[r²SCAN] Pt5Al2Ge in Pbam: mean Bader atomic volume of platinum = 19.4 Å^3, mean Bader atomic volume of aluminum = 5.2 Å^3, mean Bader atomic volume of germanium = 11.2 Å^3
[r²SCAN] Ca3AgSn2 in Pnma: electron occupation of the 4d subshell per silver atom = 9.8, Ag 4d-band center vs. EF (occupied states) = -4.92 eV, electron occupation of the 5s subshell per tin atom = 1.7, Sn 5s-band center vs. EF (occupied states) = -7.02 eV, electron occupation of the 5p subshell per tin atom = 4.1, Sn 5p-band center vs. EF (occupied states) = -1.50 eV
[r²SCAN] Sc4Rh2In5 in P2/m: real dielectric function ε1(633 nm) = -4.9, imaginary part of the dielectric function at 633 nm = 16
[r²SCAN] CaHfGeO5 in C2/c: electron effective mass m* = 0.46 mₑ
[r2SCAN+rVV10] Ga2Te3 in P21/c: calculated minimum direct band gap with spin-orbit coupling = 1.06 eV
[r2SCAN with spin–orbit coupling] K5CuAs2 in P63/mmc: spin splitting of the valence band = 0.00 meV, valence-band spin-splitting strength αv = 0.00 eV Å, SOC-induced conduction-band spin splitting = 0.00 meV, CB spin-splitting coefficient α = 0.00 eV Å
[r²SCAN] Ca2AuSn in P4/mmm: E_form = -0.77 eV atom⁻¹
[r²SCAN] K2HgF6 in P-3m1: calculated band gap Eg = 1.04 eV
[r²SCAN] Sr3GaSn2 in Pnma, 119Sn Mössbauer spectrum: mean isomer shift δ with respect to CaSnO3 or SnO2 = 1.96 mm/s
[r2SCAN+rVV10] Hg3S2I2 in Imma: effective electron mass in the b direction = 0.24 mₑ, me* along a = 0.24 mₑ, electron mass parallel to the c-axis = 0.27 mₑ
[r2SCAN+rVV10 shifted to the HSE06 gap] C10H8BrN3O2 in P-1: RI at 589 nm (vibration direction 17° from a) = 1.73, principal index of refraction at λ = 589 nm with vibration direction 36° from c = 1.88, index of refraction at 589 nm along a principal axis tilted 51° from b = 2.14
[r²SCAN] BiCuTeO6 in P2/c: average volume per atom = 13.9 Å³ per atom
[r2SCAN+rVV10] La2YP3 in I4/mmm: volume-normalised absorption cross-section of a small spherical particle in water over 400–700 nm = 11 μm²/μm³, volume-normalised absorption cross-section of a small spherical particle in water over 700–1350 nm = 4.6 μm²/μm³
[r2SCAN+rVV10] RbKEu2Bi2 in P4mm: magnetic moment on the europium atom = 6.93 Bohr magnetons
[r2SCAN+U shifted to the HSE06 gap] Ba3La7Cr7Ti3O30 in P1: lowest photon energy with direct absorption coefficient α_dir ≥ 1 μm⁻¹ = 3.53 eV, calculated E_onset − Eg = 0.19 eV, lowest photon energy with direct absorption coefficient α_dir ≥ 10 μm⁻¹ = 4.05 eV, direct contribution to the absorption coefficient at 589 nm = 0.00 per μm, limiting efficiency of a 0.5-micrometre-thick solar cell based on the direct absorption spectrum = 1.3 %
[r2SCAN+rVV10] Rb2MgZr2Te6 in C2/m: Mg quadrupolar coupling magnitude = 1.58 MHz, highest nuclear quadrupole resonance frequency of magnesium = 0.469 MHz, electric field gradient Vzz at Zr = -1.80 ×10²¹ V/m², Zr quadrupolar asymmetry parameter ηQ = 0.17, Zr quadrupolar coupling magnitude = 7.66 MHz, highest nuclear quadrupole resonance frequency of zirconium = 2.29 MHz